Simulation summary

Formula; Space group; System; Method; Remark; Result; experiment
MnVAlB2; C2/m, no. 12; -; MACE-MPA-0 (machine-learned potential); -; volume per atom 10 Å³/atom; -
wurtzite zinc monosulfide; -; (10-10) surface plane, 16.7-Å-thick slab; DFT (PBE); -; theoretical energy gap 2.2 eV; bulk ZnS (2H, P63mc): band gap 3.91 eV (2 K, gap at Gamma)
SrCo2P2; I4/mmm, no. 139; neutral Co vacancy, 25 atoms per supercell; DFT (PBE); doubtful: the average over energy may be far from the value at the Fermi level itself, and can even change the other way; electronic density of states near the Fermi level (within about 0.4 eV) 0.687 states/eV per atom; -
thortveitite-type cadmium diarsenate; -; (110) surface plane, 16.4-Å-thick slab; HSE06@PBE; -; theoretical energy gap 3.5 eV; -
CaF2; Fm-3m; (111) surface, 9.4 Å film; DFT (PBEsol); -; "mean NN distance 2.344 angstrom; height difference between the highest and lowest nuclei in the film 7.869 angstrom; min. internuclear distance 2.340 angstrom"; -
AlB2N3; P3m1; -; DFT (PBEsol); -; volume per atom 7 Å³/atom; -
tetragonal Bi2Pd; -; (100) surface plane, 6.7-Å-thick slab; DFT (PBEsol); -; work function φ 4.3 eV; -
SnGe2O6; C2; -; DFT (PBE); -; volume per atom 15 Å³/atom; -